isolated In adatom at a close-packed step edge of Cu(100)
functional: RPBE
E(step foot) − E(terrace): -0.265 eV

a single Al adatom at a close-packed step of V(110)
functional: PBEsol
E(step foot) − E(terrace): -0.954 eV

lone Pt adatom on stepped Zr(0001) at the B step (triangular microfacet)
functional: PBEsol
E(step foot) − E(terrace): -0.358 eV

a single Ti adatom at a B step (with a triangular microfacet) of Co(0001)
functional: RPBE
E(step foot) − E(terrace): -0.435 eV

lone Mg adatom on stepped Ir(111) at the B step (triangular microfacet)
functional: r2SCAN+rVV10
remark: the program warned about an electronic state
E(step foot) − E(terrace): -0.692 eV

single Al adatom at an A step (with a square microfacet) of Pd(111)
functional: r2SCAN+rVV10
remark: the adatom is metastable, as it's lower once it enters or rearranges the surface; the slab's magnetism may be an artefact
E(step foot) − E(terrace): -1.098 eV

single Fe adatom at an A step (with a square microfacet) of Rh(111)
functional: PBEsol
E(step foot) − E(terrace): -1.020 eV

single W adatom at an A step (with a square microfacet) of Re(0001)
functional: PBEsol
E(step foot) − E(terrace): -1.226 eV

single Ag adatom at an A step (with a square microfacet) of Al(111)
functional: PBEsol
E(step foot) − E(terrace): -0.750 eV

lone Mg adatom on stepped Ti(0001) at the B step (triangular microfacet)
functional: RPBE
E(step foot) − E(terrace): -0.245 eV

a single Ni adatom at a close-packed step of Au(100)
functional: PBEsol
E(step foot) − E(terrace): -0.208 eV

isolated Sb adatom at a close-packed step edge of Ag(100)
functional: PBEsol
E(step foot) − E(terrace): -0.207 eV